According to r2SCAN, CoNiNa2O4 (P2/c) has a mass per unit volume of 4.97 g/cm3, a decomposition energy (negative if stable) of 7 meV per atom and a cohesive energy per atom of 4.35 eV per atom.
According to r²SCAN+rVV10, AgMo(PO4)F2 (P-1) has a mass per unit volume of 4.43 g/cm3, a decomposition energy (negative if stable) of 97 meV per atom and a cohesive energy per atom of 4.94 eV per atom.
According to r2SCAN, Mo3GaN5 (Cm) has a mass per unit volume of 7.42 g/cm3, a decomposition energy (negative if stable) of 257 meV per atom, a cohesive energy per atom of 5.18 eV per atom and a total DOS at the Fermi energy of 0.28 per eV per atom.
At the r²SCAN+rVV10 level, ZrNi2S4 (I41/a) shows a mass per unit volume of 4.91 g/cm3 and a cohesive energy per atom of 5.03 eV per atom.
At the PBEsol level, FeMn (Pnma) shows a mass per unit volume of 9.16 g/cm3 and a total DOS at the Fermi energy of 1.16 per eV per atom.
According to r2SCAN, Ca2WAl (P2/m) has a mass per unit volume of 4.02 g/cm3, a decomposition energy (negative if stable) of 126 meV per atom, a cohesive energy per atom of 3.97 eV per atom and a total DOS at the Fermi energy of 0.63 per eV per atom.
At the r²SCAN+rVV10 level, NaCl-type CrAs shows a mass per unit volume of 6.26 g/cm3, a cohesive energy per atom of 3.69 eV per atom and a total DOS at the Fermi energy of 0.337 per eV per atom. Measurements on CrAs (B31 (MnP type), Pnma) find a density of 6.81 g/cm³.
At the r2SCAN level, Hf5Mg3B8 (P-3m1) shows a mass per unit volume of 8.41 g/cm3, a decomposition energy (negative if stable) of 11 meV per atom, a cohesive energy per atom of 6.20 eV per atom and a total DOS at the Fermi energy of 0.16 per eV per atom.
At the r2SCAN level, MoScO2 (P-3) shows a mass per unit volume of 6.03 g/cm3, a decomposition energy (negative if stable) of 185 meV per atom, a cohesive energy per atom of 6.46 eV per atom and a total DOS at the Fermi energy of 0.20 per eV per atom.
According to r²SCAN+rVV10, GeSeS (C2/m) has a mass per unit volume of 3.69 g/cm3 and a cohesive energy per atom of 3.59 eV per atom. As measured, GeSeS (α) has a density of 4 g/cm³.
According to r²SCAN+rVV10, Ni3In2Bi5 (I4/mmm) has a mass per unit volume of 10.57 g/cm3, a decomposition energy (negative if stable) of 222 meV per atom, a cohesive energy per atom of 3.14 eV per atom and a total DOS at the Fermi energy of 0.40 per eV per atom.
According to r²SCAN+U, Mo2LaO6 (C2/m) has a mass per unit volume of 5.78 g/cm3 and a decomposition energy (negative if stable) of 38 meV per atom.
At the r2SCAN level, Sc3B4C (R-3m) shows a mass per unit volume of 3.65 g/cm3, a decomposition energy (negative if stable) of 61 meV per atom, a cohesive energy per atom of 6.32 eV per atom and a total DOS at the Fermi energy of 0.16 per eV per atom.
According to r²SCAN+rVV10, Ge3SiTe5 (Pc) has a mass per unit volume of 5.55 g/cm3, a decomposition energy (negative if stable) of 37 meV per atom, a cohesive energy per atom of 3.32 eV per atom and a total DOS at the Fermi energy of 0.12 per eV per atom.
According to r2SCAN, Os2Si (P63/mmc) has a mass per unit volume of 16.74 g/cm3, a decomposition energy (negative if stable) of 227 meV per atom, a cohesive energy per atom of 6.99 eV per atom and a total DOS at the Fermi energy of 0.62 per eV per atom.
According to r²SCAN+rVV10, Ga2Ge3Bi5 (Pm) has a mass per unit volume of 7.66 g/cm3, a decomposition energy (negative if stable) of 59 meV per atom, a cohesive energy per atom of 3.04 eV per atom and a total DOS at the Fermi energy of 0.11 per eV per atom.
According to r²SCAN+rVV10, V2HfCr3Te6 (P-31m) has a mass per unit volume of 7.04 g/cm3, a decomposition energy (negative if stable) of 103 meV per atom, a cohesive energy per atom of 4.04 eV per atom and a total DOS at the Fermi energy of 0.28 per eV per atom.
At the r2SCAN level, NbMg3O5 (C2/m) shows a mass per unit volume of 4.32 g/cm3, a decomposition energy (negative if stable) of 54 meV per atom and a cohesive energy per atom of 5.75 eV per atom.
At the r2SCAN level, VGa2CuN4 (Pc) shows a mass per unit volume of 5.73 g/cm3, a decomposition energy (negative if stable) of 157 meV per atom and a cohesive energy per atom of 4.68 eV per atom.
At the r²SCAN+rVV10 level, LaHfO2(AsO4) (P-1) (no spin) shows a mass per unit volume of 7.11 g/cm3 and a cohesive energy per atom of 6.46 eV per atom.
According to r²SCAN+rVV10, AlCuBa4Sb4 (I222) has a mass per unit volume of 5.29 g/cm3, a decomposition energy (negative if stable) of 28 meV per atom and a cohesive energy per atom of 3.80 eV per atom.
According to r²SCAN+rVV10, ordered CuTe0.2S0.8 (P-3m1) has a mass per unit volume of 5.30 g/cm3, a decomposition energy (negative if stable) of 38 meV per atom, a cohesive energy per atom of 3.76 eV per atom and a total DOS at the Fermi energy of 0.45 per eV per atom.
At the r²SCAN+rVV10 level, ScAs3Se6 (P21/m) shows a mass per unit volume of 4.95 g/cm3, a decomposition energy (negative if stable) of 34 meV per atom and a cohesive energy per atom of 3.52 eV per atom.
According to r²SCAN+rVV10, SnIr2O6 (Pmn21) has a mass per unit volume of 10.05 g/cm3, a decomposition energy (negative if stable) of 11 meV per atom, a cohesive energy per atom of 5.27 eV per atom and a total DOS at the Fermi energy of 0.31 per eV per atom.